First-principles data

According to PBE+D3(BJ), an antimony-on-molybdenum substitution (Sb_Mo) in MoSSe (P-3m1, no. 164) (under -3% of biaxial strain in the (0001) plane (on the ordered crystal's own axes), 1 in 8) has a calculated E_gap (HOMO-LUMO) of 0.000 eV.
At the HSE06 level, the neutral fluorine interstitial (F_i) in graphite (C) (P63/mmc, no. 194) (48-atom cell) shows a calculated E_gap (HOMO-LUMO) of 0.000 eV.
According to TPSS, Na5MnO4 (Pmn21, no. 31) has a calculated E_gap (HOMO-LUMO) of 0.913 eV.
According to revPBE+D3(BJ), a germanium-on-gallium substitution (Ge_Ga) (site 2 of 5) in InGa5As6 (P3m1, no. 156) (1 in 20) has a calculated E_gap (HOMO-LUMO) of 0.000 eV.
According to PBE+D3, a germanium-on-gallium substitution (Ge_Ga) in ordered In0.5Ga0.5Se (P-6m2, no. 187) (12.5% Ge) (remark: doubtful: the moment doesn't fit the electron count, so bands are partly filled on this k-mesh) has a calculated E_gap (HOMO-LUMO) of 0.000 eV.
At the LDA level, a bismuth-on-selenium substitution (Bi_Se) (site 3 of 3) in ordered GeS0.25Se0.75 (Pm, no. 6) (8.33% Bi) shows a calculated E_gap (HOMO-LUMO) of 0.000 eV.
At the PBEsol+D3 level, In3As2Sb (P3m1, no. 156) shows a calculated E_gap (HOMO-LUMO) of 0.000 eV.
At the LDA level, a neutral Sb interstitial in Ga3AlAs3Sb (Pm) (32-atom cell) shows a calculated E_gap (HOMO-LUMO) of 0.000 eV.
At the r2SCAN level, a gallium-on-tin substitution (Ga_Sn) in beta-Sn3N4 (1 in 12) shows a calculated E_gap (HOMO-LUMO) of 0.000 eV.
According to HSE06, a phosphorus-on-oxygen substitution (P_O) (site 4 of 6) in CdZn5O6 (P3m1, no. 156) (16.7% P) (remark: doubtful: the step to a band edge, which was taken from another method's bands, may not hold here) has a calculated E_gap (HOMO-LUMO) of 0.000 eV.
According to PBEsol0, a carbon-on-nitrogen substitution (C_N) (next to 4 Al) in ordered In0.5Al0.5N (P3m1, no. 156) (25% C) has a calculated E_gap (HOMO-LUMO) of 0.000 eV.
At the r2SCAN level, neutral antisite antimony on the tellurium sublattice (Sb_Te) (site 5 of 6) in BiSbTe2 (P3m1, no. 156) (36-atom cell) shows a calculated E_gap (HOMO-LUMO) of 0.000 eV.